Relaxed structures from a DFT study of S on Zn's site at the perfect screw dislocation in ZnS (F-43m)

They can include metastable forms and reference structures, such as a clean host or a free molecule. Learned potentials proposed many of the starting structures, and made any amorphous part.

The host after the guest has left (288 S and 288 Zn atoms), relaxed in r2SCAN:
576
Lattice="20.1315 -18.6379 1.9058 19.5898 18.6379 -1.9058 0 0 15.2456" pbc="T T T"
S 13.94 12.048 -1.043
Zn 13.94 9.713 -0.894
Zn 18.363 6.566 -0.572
S 18.366 8.898 -0.64
Zn 27.181 9.755 -0.648
Zn 16.144 12.766 -0.632
S 22.784 5.831 -0.5
Zn 24.978 6.628 -0.54
S 24.982 8.962 -0.545
Zn 20.563 9.686 -0.535
S 20.562 12.017 -0.451
Zn 22.753 12.819 -0.421
S 16.123 15.082 -0.404
S 22.71 15.148 -0.192
Zn 18.296 15.88 -0.184
S 1.875 -0.405 0.233
Zn 4.053 0.412 0.262
S 29.589 -3.455 0.352
Zn 11.925 -2.737 0.419
Zn 31.759 -2.626 0.409
S 8.47 -0.347 0.435
Zn 37.148 0.307 0.374
S 4.029 2.737 0.48
Zn 29.642 -5.793 0.618
S 34.973 -0.523 0.59
Zn 6.22 3.528 0.631
S 6.227 5.857 0.66
Zn 10.636 9.729 0.836
Zn 32.705 3.471 0.856
S 32.71 5.805 0.928
Zn 8.435 6.611 0.851
S 12.01 -9.703 1.016
S 15.047 8.915 1.041
S 10.658 2.688 1.054
S 12.851 5.795 1.059
Zn 9.797 -5.753 1.179
Zn 10.638 0.36 1.165
Zn 12.868 3.456 1.24
Zn 15.052 6.58 1.187
Zn 28.282 6.643 1.22
S 28.286 8.975 1.24
S 30.501 2.765 1.266
S 19.476 5.802 1.349
Zn 17.254 9.665 1.254
S 17.258 11.993 1.285
S 7.595 -6.547 1.363
S 9.814 -3.42 1.396
S 17.287 2.683 1.415
S 26.086 5.859 1.362
Zn 21.673 6.594 1.399
S 21.675 8.926 1.372
Zn 23.871 9.724 1.37
Zn 30.505 0.448 1.501
S 23.903 2.73 1.541
Zn 19.485 3.47 1.493
Zn 26.092 3.528 1.47
S 23.869 12.058 1.469
Zn 19.449 12.78 1.459
S 15.133 -0.457 1.563
Zn 17.32 0.351 1.646
Zn 5.3 -2.67 1.668
S 28.335 -0.359 1.731
S 19.413 15.105 1.701
Zn 21.59 15.919 1.742
S 21.755 -0.399 1.754
Zn 23.941 0.403 1.762
S 19.662 -3.523 2.044
Zn 21.847 -2.721 2.048
S 26.272 -3.476 2.145
Zn 15.261 -2.762 2.076
S 5.167 -0.366 2.149
Zn 28.459 -2.666 2.208
S 38.293 -0.455 2.234
Zn 0.752 0.364 2.166
S 24.123 -6.593 2.318
Zn 19.707 -5.849 2.279
S 13.089 -3.553 2.331
Zn 7.337 0.446 2.344
Zn 19.741 -15.184 2.39
S 21.938 -9.716 2.429
S 17.518 -6.647 2.362
Zn 26.321 -5.806 2.387
S 17.548 -15.99 2.48
S 19.741 -12.849 2.48
Zn 21.936 -12.049 2.464
Zn 17.527 -8.976 2.48
Zn 24.135 -8.924 2.468
S 32.976 -3.44 2.471
S 7.336 2.764 2.548
Zn 15.33 -12.088 2.623
S 15.329 -9.756 2.638
S 28.565 -9.692 2.617
S 30.761 -6.57 2.558
Zn 13.11 -5.868 2.589
Zn 33.802 0.345 2.643
Zn 32.964 -5.772 2.723
S 33.823 2.672 2.718
S 9.544 5.821 2.786
S 11.739 8.931 2.771
S 13.941 12.047 2.769
Zn 9.541 3.485 2.915
Zn 11.748 6.594 2.935
Zn 31.6 6.601 2.862
Zn 13.94 9.712 2.917
Zn 10.902 -8.904 2.951
S 10.906 -6.569 3.04
S 16.16 5.792 3.118
S 29.39 5.866 3.112
S 11.808 -0.515 3.221
S 13.972 2.658 3.18
Zn 29.388 3.538 3.184
Zn 18.363 6.566 3.239
S 18.366 8.898 3.172
Zn 27.181 9.755 3.164
Zn 16.144 12.766 3.18
Zn 6.476 -5.784 3.295
Zn 16.169 3.456 3.294
S 22.784 5.831 3.311
Zn 24.978 6.628 3.271
S 24.982 8.962 3.267
Zn 20.563 9.686 3.276
Zn 35.091 -2.747 3.414
S 31.637 -0.356 3.408
Zn 13.986 0.316 3.417
S 20.6 2.703 3.417
S 27.199 2.754 3.379
Zn 22.793 3.5 3.434
S 20.562 12.017 3.36
Zn 22.753 12.819 3.391
S 16.124 15.082 3.407
S 6.429 -3.448 3.528
Zn 8.597 -2.617 3.451
S 18.448 -0.423 3.585
Zn 20.638 0.375 3.635
Zn 27.23 0.431 3.619
S 22.71 15.148 3.62
Zn 18.296 15.88 3.627
S 25.05 -0.377 3.689
Zn 18.552 -2.742 3.929
S 16.373 -3.548 4.001
S 22.962 -3.497 3.978
Zn 25.151 -2.698 4.018
S 1.875 -0.405 4.044
Zn 4.053 0.412 4.074
S 20.816 -6.621 4.197
Zn 23.008 -5.824 4.205
S 29.59 -3.455 4.164
Zn 11.925 -2.737 4.23
Zn 31.76 -2.626 4.221
S 8.47 -0.348 4.247
Zn 37.148 0.308 4.186
S 20.857 -15.944 4.28
Zn 23.047 -15.14 4.297
Zn 20.828 -8.952 4.329
S 27.441 -6.578 4.32
Zn 16.411 -5.871 4.264
S 4.029 2.737 4.292
Zn 16.443 -15.206 4.412
S 23.048 -12.808 4.371
Zn 18.633 -12.081 4.394
S 18.634 -9.748 4.382
S 25.248 -9.687 4.389
Zn 29.643 -5.793 4.429
S 34.973 -0.523 4.401
Zn 6.22 3.528 4.442
S 16.435 -12.871 4.51
Zn 25.245 -12.019 4.459
Zn 27.452 -8.913 4.498
S 14.221 -6.65 4.483
S 6.227 5.857 4.472
Zn 14.221 -8.977 4.558
Zn 10.636 9.729 4.647
Zn 32.706 3.47 4.667
S 32.71 5.804 4.739
Zn 8.435 6.611 4.662
S 12.01 -9.703 4.828
S 10.658 2.688 4.866
S 12.851 5.795 4.87
S 15.047 8.915 4.853
Zn 9.797 -5.753 4.99
Zn 10.638 0.36 4.976
Zn 15.052 6.58 4.998
Zn 28.282 6.642 5.032
S 30.502 2.764 5.078
Zn 12.868 3.456 5.051
S 28.286 8.975 5.051
Zn 17.254 9.665 5.065
S 17.258 11.993 5.096
S 7.595 -6.547 5.175
S 9.814 -3.42 5.207
S 17.287 2.683 5.227
S 19.476 5.801 5.16
S 26.085 5.859 5.174
Zn 21.673 6.594 5.211
S 21.675 8.926 5.183
Zn 23.871 9.724 5.181
Zn 30.506 0.446 5.311
Zn 19.485 3.47 5.304
Zn 26.092 3.529 5.282
S 23.869 12.058 5.281
Zn 19.449 12.78 5.271
S 15.133 -0.457 5.374
S 23.903 2.73 5.352
Zn 5.299 -2.67 5.479
S 28.336 -0.359 5.542
Zn 17.321 0.351 5.458
S 19.413 15.105 5.513
S 21.755 -0.399 5.566
Zn 23.941 0.403 5.574
Zn 21.59 15.919 5.553
S 19.662 -3.523 5.856
Zn 15.261 -2.762 5.888
Zn 21.847 -2.721 5.859
S 26.273 -3.476 5.956
Zn 28.459 -2.666 6.018
S 38.293 -0.455 6.045
S 5.167 -0.366 5.96
Zn 0.752 0.364 5.978
S 24.123 -6.593 6.13
Zn 19.707 -5.849 6.091
S 13.089 -3.553 6.142
Zn 19.741 -15.184 6.201
S 21.938 -9.716 6.241
S 17.518 -6.647 6.173
Zn 26.321 -5.806 6.198
Zn 7.337 0.446 6.155
S 17.548 -15.99 6.292
S 19.741 -12.849 6.291
Zn 21.936 -12.049 6.275
Zn 17.527 -8.977 6.291
Zn 24.135 -8.924 6.279
S 32.977 -3.44 6.283
Zn 15.33 -12.088 6.434
S 15.329 -9.756 6.45
S 28.565 -9.692 6.429
S 30.761 -6.571 6.369
Zn 13.11 -5.868 6.4
S 7.336 2.764 6.359
Zn 32.964 -5.772 6.534
Zn 33.801 0.344 6.455
S 33.823 2.671 6.53
S 9.544 5.821 6.597
S 11.739 8.931 6.583
S 13.941 12.047 6.58
Zn 9.541 3.485 6.727
Zn 11.748 6.594 6.747
Zn 31.6 6.6 6.673
Zn 13.94 9.712 6.728
Zn 10.902 -8.904 6.763
S 10.906 -6.569 6.852
S 16.16 5.792 6.929
S 29.391 5.866 6.923
S 11.808 -0.515 7.032
S 13.972 2.658 6.991
Zn 29.388 3.538 6.995
S 18.366 8.898 6.983
Zn 27.181 9.755 6.976
Zn 16.144 12.766 6.991
Zn 6.476 -5.784 7.107
Zn 16.169 3.456 7.105
S 22.784 5.831 7.122
Zn 18.363 6.566 7.051
Zn 24.978 6.628 7.083
S 24.982 8.962 7.078
Zn 20.563 9.686 7.088
Zn 35.091 -2.747 7.226
S 31.637 -0.356 7.22
Zn 13.986 0.316 7.229
S 20.6 2.703 7.229
S 27.199 2.754 7.191
Zn 22.793 3.5 7.246
S 20.562 12.017 7.171
Zn 22.753 12.819 7.202
S 16.124 15.082 7.219
S 6.429 -3.448 7.339
Zn 8.597 -2.617 7.262
S 18.448 -0.423 7.397
Zn 20.638 0.375 7.446
Zn 27.23 0.43 7.431
S 22.71 15.148 7.431
Zn 18.296 15.88 7.438
S 25.05 -0.377 7.5
Zn 18.552 -2.742 7.74
S 16.373 -3.548 7.813
S 22.962 -3.497 7.79
Zn 25.151 -2.698 7.829
S 1.875 -0.405 7.855
Zn 4.053 0.412 7.885
S 20.816 -6.621 8.008
Zn 23.008 -5.824 8.016
S 29.59 -3.455 7.975
Zn 11.925 -2.737 8.041
Zn 31.759 -2.626 8.031
Zn 37.148 0.307 7.997
S 20.857 -15.944 8.091
Zn 23.047 -15.14 8.108
Zn 20.828 -8.952 8.14
S 27.441 -6.578 8.131
Zn 16.411 -5.871 8.075
S 8.47 -0.348 8.058
S 4.029 2.737 8.103
Zn 16.443 -15.207 8.224
S 23.048 -12.809 8.182
Zn 18.633 -12.081 8.205
S 18.634 -9.748 8.194
S 25.248 -9.687 8.2
Zn 29.643 -5.793 8.24
S 34.973 -0.523 8.212
S 16.435 -12.871 8.322
Zn 25.245 -12.019 8.27
Zn 27.452 -8.913 8.309
S 14.221 -6.65 8.295
Zn 6.22 3.528 8.254
S 6.227 5.857 8.283
Zn 14.221 -8.977 8.369
Zn 32.705 3.47 8.479
Zn 8.435 6.611 8.474
Zn 10.636 9.729 8.459
S 12.01 -9.703 8.639
S 32.71 5.804 8.55
S 10.658 2.688 8.677
S 12.851 5.795 8.682
S 15.047 8.915 8.664
Zn 9.797 -5.753 8.802
Zn 10.638 0.36 8.787
Zn 15.052 6.58 8.81
Zn 28.283 6.642 8.843
S 30.502 2.763 8.889
Zn 12.868 3.456 8.863
S 28.286 8.974 8.863
Zn 17.254 9.665 8.876
S 17.258 11.993 8.908
S 7.595 -6.547 8.986
S 9.814 -3.42 9.018
S 17.288 2.683 9.038
S 19.476 5.802 8.972
S 26.086 5.859 8.985
Zn 21.673 6.594 9.022
S 21.675 8.926 8.995
Zn 23.871 9.724 8.992
Zn 30.506 0.446 9.123
Zn 19.485 3.47 9.116
Zn 26.092 3.529 9.093
S 23.869 12.058 9.092
Zn 19.449 12.78 9.082
S 15.133 -0.457 9.186
S 23.902 2.73 9.163
Zn 5.3 -2.67 9.29
Zn 17.32 0.351 9.269
S 19.413 15.105 9.324
S 21.755 -0.399 9.377
S 28.336 -0.36 9.354
Zn 23.941 0.403 9.385
Zn 21.59 15.919 9.364
S 19.662 -3.523 9.667
Zn 15.261 -2.762 9.699
Zn 21.847 -2.721 9.671
S 26.272 -3.476 9.767
Zn 28.459 -2.666 9.83
S 5.167 -0.366 9.772
Zn 0.752 0.364 9.789
S 24.123 -6.593 9.941
Zn 19.707 -5.849 9.902
S 38.293 -0.455 9.857
Zn 19.741 -15.184 10.013
S 17.518 -6.647 9.985
Zn 26.321 -5.806 10.01
S 13.089 -3.553 9.953
Zn 7.337 0.446 9.967
S 17.548 -15.99 10.103
S 19.741 -12.849 10.103
Zn 21.936 -12.049 10.086
S 21.938 -9.716 10.052
Zn 17.527 -8.977 10.102
Zn 24.135 -8.924 10.09
S 32.977 -3.44 10.094
Zn 15.33 -12.088 10.246
S 28.565 -9.692 10.24
S 30.761 -6.571 10.18
Zn 13.11 -5.868 10.212
S 7.336 2.764 10.17
S 15.329 -9.756 10.261
Zn 32.964 -5.772 10.346
Zn 33.801 0.344 10.267
S 33.823 2.671 10.341
S 9.544 5.821 10.409
S 11.739 8.931 10.394
S 13.94 12.047 10.392
Zn 9.541 3.485 10.538
Zn 31.6 6.6 10.484
Zn 13.94 9.713 10.54
Zn 10.902 -8.904 10.574
Zn 11.748 6.594 10.558
S 10.906 -6.569 10.663
S 16.16 5.792 10.741
S 29.391 5.866 10.734
S 11.808 -0.515 10.844
S 13.972 2.658 10.803
Zn 29.388 3.538 10.807
S 18.366 8.898 10.795
Zn 27.181 9.755 10.787
Zn 16.144 12.766 10.803
Zn 6.476 -5.784 10.918
Zn 16.169 3.456 10.916
S 22.784 5.831 10.934
Zn 18.363 6.566 10.862
Zn 24.979 6.628 10.894
S 24.982 8.962 10.89
Zn 20.563 9.686 10.899
Zn 35.091 -2.747 11.037
S 31.637 -0.356 11.032
Zn 13.986 0.316 11.04
S 20.6 2.703 11.04
S 27.199 2.754 11.002
S 20.562 12.017 10.983
Zn 22.753 12.819 11.014
S 16.124 15.082 11.031
Zn 8.597 -2.617 11.074
Zn 22.793 3.5 11.057
S 6.429 -3.448 11.151
S 18.448 -0.423 11.208
Zn 27.23 0.43 11.242
S 22.71 15.148 11.243
S 25.051 -0.377 11.312
Zn 20.638 0.375 11.258
Zn 18.296 15.88 11.25
S 16.373 -3.548 11.624
S 22.962 -3.497 11.601
Zn 18.552 -2.742 11.552
Zn 25.151 -2.698 11.641
S 1.875 -0.405 11.667
Zn 4.053 0.412 11.696
S 20.816 -6.621 11.82
Zn 23.008 -5.824 11.828
S 29.589 -3.455 11.786
Zn 31.759 -2.627 11.842
Zn 37.148 0.307 11.809
S 20.857 -15.944 11.903
Zn 23.047 -15.14 11.919
S 27.441 -6.578 11.943
Zn 16.411 -5.871 11.887
Zn 11.925 -2.737 11.853
S 8.47 -0.348 11.87
S 4.029 2.737 11.915
Zn 16.443 -15.207 12.035
S 23.048 -12.808 11.994
Zn 18.633 -12.081 12.017
S 18.634 -9.748 12.005
S 25.248 -9.687 12.011
Zn 20.828 -8.951 11.952
S 34.973 -0.523 12.024
S 16.435 -12.871 12.133
Zn 25.245 -12.019 12.081
Zn 27.452 -8.913 12.121
S 14.221 -6.65 12.106
Zn 29.643 -5.793 12.052
Zn 6.22 3.528 12.065
S 6.227 5.857 12.095
Zn 14.221 -8.977 12.181
Zn 32.705 3.47 12.29
Zn 8.435 6.611 12.285
Zn 10.636 9.729 12.27
S 32.711 5.804 12.362
S 12.01 -9.703 12.451
S 10.658 2.688 12.489
S 12.851 5.795 12.493
S 15.047 8.915 12.475
Zn 9.797 -5.753 12.613
Zn 10.638 0.36 12.599
Zn 15.052 6.58 12.621
S 30.502 2.764 12.701
Zn 12.868 3.457 12.674
Zn 28.283 6.642 12.654
S 28.286 8.975 12.674
Zn 17.254 9.665 12.688
S 17.258 11.993 12.719
S 7.595 -6.547 12.797
S 9.814 -3.42 12.83
S 17.287 2.683 12.85
S 19.476 5.801 12.783
S 26.086 5.859 12.796
Zn 21.673 6.594 12.834
S 21.675 8.926 12.806
Zn 23.871 9.724 12.804
Zn 30.506 0.446 12.935
Zn 19.485 3.47 12.927
Zn 26.091 3.529 12.905
S 23.869 12.058 12.904
Zn 19.449 12.78 12.894
S 15.133 -0.457 12.997
S 23.902 2.73 12.975
Zn 5.299 -2.67 13.102
Zn 17.321 0.351 13.081
S 19.413 15.105 13.136
S 21.755 -0.399 13.188
S 28.336 -0.36 13.165
Zn 23.941 0.402 13.196
Zn 21.59 15.919 13.176
S 19.662 -3.523 13.478
Zn 15.261 -2.762 13.511
Zn 21.847 -2.721 13.482
S 26.272 -3.476 13.579
Zn 28.459 -2.666 13.641
S 5.167 -0.366 13.583
Zn 0.752 0.364 13.601
Zn 19.707 -5.849 13.714
S 38.293 -0.455 13.668
Zn 19.741 -15.184 13.824
S 17.518 -6.647 13.796
S 24.123 -6.593 13.753
Zn 26.321 -5.806 13.821
S 13.089 -3.553 13.765
Zn 7.337 0.446 13.778
S 17.548 -15.99 13.915
S 19.741 -12.849 13.914
Zn 21.936 -12.049 13.898
S 21.938 -9.716 13.864
Zn 17.527 -8.977 13.914
Zn 24.135 -8.924 13.902
S 32.976 -3.439 13.905
S 30.761 -6.57 13.992
Zn 13.11 -5.868 14.023
S 7.336 2.764 13.982
Zn 15.33 -12.088 14.057
S 15.329 -9.756 14.073
S 28.565 -9.692 14.052
Zn 33.801 0.344 14.078
Zn 32.964 -5.771 14.157
S 33.822 2.672 14.152
S 9.544 5.821 14.22
S 11.739 8.931 14.205
Zn 9.541 3.485 14.35
Zn 31.601 6.601 14.296
Zn 10.902 -8.904 14.385
Zn 11.748 6.594 14.37
S 10.906 -6.569 14.475
S 29.391 5.866 14.546
S 13.972 2.658 14.614
Zn 29.387 3.539 14.617
S 16.16 5.792 14.552
Zn 6.476 -5.784 14.73
S 11.808 -0.515 14.655
Zn 16.169 3.456 14.728
Zn 35.09 -2.746 14.849
S 31.636 -0.356 14.845
S 27.199 2.754 14.813
Zn 8.597 -2.617 14.885
Zn 13.986 0.316 14.852
S 20.6 2.703 14.852
Zn 22.793 3.5 14.869
S 6.429 -3.448 14.962
S 18.448 -0.423 15.02
S 25.05 -0.377 15.123
Zn 20.638 0.375 15.069
Zn 27.23 0.43 15.054
S 16.373 -3.548 15.435
S 22.962 -3.497 15.412
Zn 18.552 -2.742 15.363
Zn 25.151 -2.698 15.452
S 20.816 -6.621 15.631
Zn 23.008 -5.824 15.639
S 20.857 -15.944 15.714
Zn 23.047 -15.14 15.731
Zn 16.411 -5.871 15.698
Zn 16.443 -15.207 15.847
S 23.048 -12.809 15.805
Zn 18.633 -12.081 15.828
S 18.634 -9.748 15.817
S 25.248 -9.687 15.823
Zn 20.828 -8.952 15.763
S 27.441 -6.578 15.754
S 16.435 -12.871 15.945
Zn 25.245 -12.019 15.893
Zn 27.452 -8.913 15.932
S 14.221 -6.65 15.917
Zn 14.221 -8.977 15.992
